Simulation summary

We ran rev-vdW-DF2 on the reaction Ru(dmbd)(CO)3* → Ru(dmbd)(CO)2* + CO* on Al-terminated RuAl(100) precovered with 14.9 Al per nm² (1.61 nm² cell, dmbd: 2,3-dimethylbutadiene) (remark: the saddle has no imaginary mode on a rigid slab; the surface itself rearranges; the layer is metastable; the saddle is mainly another motion than the bond's breaking) and found that its Ru–C distance in the transition state, breaking bond is 3.45 Å, its Bader charge on the adsorbate in the transition state (net) is -7.18 e and its ΔZPE‡ (forward) is -0.02 eV.